[transition-state theory on r²SCAN+rVV10 (no better than guessing on published processes)] bare W(110) versus methylated amorphous SiO2 (a model of SiOCH), with 2.8 Si-CH3 and 1.4 OH per nm², initial uptake of tetrakis(dimethylamido)hafnium after the inhibitor aniline (100 Pa; a full layer wherever it stays), precursor at 10 Pa (remark: this method missed its lab check on sticking probabilities; first steps on ideal surfaces, not a film's selectivity; one patch of a glass that a learned potential made; the slab may have a lower form; this approach missed its lab check on selectivity; uptake on SiOCH is rough; uptake on W(110) is rough): log10 of the relative uptake rate on W(110) versus SiOCH at 150 °C = -3.9, log10 of the relative uptake rate on W(110) versus SiOCH at 250 °C = -5.2, log10 of the relative uptake rate on W(110) versus SiOCH at 350 °C = -6.0